First-principles data

We ran r2SCAN+rVV10 on TiNb4Te8 (P63/mmc) and found that its mean Ti Bader volume is 11.6 Å^3, its mean Nb Bader volume is 16.3 Å^3 and its mean Te Bader volume is 32.0 Å^3. When CsKPdCl6 (P312) is calculated with r2SCAN+rVV10, the CBM effective mass is 11.00 m_0. We ran r2SCAN+rVV10 on BaCuAs (P63/mmc) and found that its average partial charge on barium by Bader partitioning is 1.29 e, its average partial charge on copper by Bader partitioning is -0.08 e and its average partial charge on arsenic by Bader partitioning is -1.22 e. We ran DFT (r2SCAN) on Ca2IrGa6 (C2/m) and found that its interband ε_2 at 3 eV is 17 and its interband ε_2 at 5 eV is 7.5. We ran hybrid DFT (HSE06) on K2TlGaO4 (I-4) and found that its calculated min. direct gap is 2.80 eV, its calculated E_g (with SOC) is 2.81 eV and its calculated min. direct gap (incl. SOC) is 2.81 eV. When La2YZnS5 (Cmc21) is calculated with DFT (r2SCAN) (remark: metallic, and in good metals electrons carry most of the heat), the K/μ is 2.00, the longitudinal wave speed c_L is 5.04 km s⁻¹, the transverse acoustic velocity is 2.76 km s⁻¹, the average speed of sound is 3.08 km s⁻¹, the Debye temperature (Θ_D) is 324 K and the minimum phonon thermal conductivity is 0.74 W/(m K). When Ca2AgSi2 (C2/m) is calculated with DFT (r2SCAN), the unscreened plasma energy of the conduction electrons is 3.17 eV, the lowest of the three principal unscreened plasma energies is 2.23 eV, the lowest plasmon energy is 13.39 eV, the α_s (opaque sample) is 57 %, the daylight transmission at 10 nm thickness is 31 % and the hyperbolic bandwidth is 0.05 eV. We ran r2SCAN+rVV10 on Rb3Pr3ZrS8 (R-3m) and found that its volume is 30.2 A^3/atom.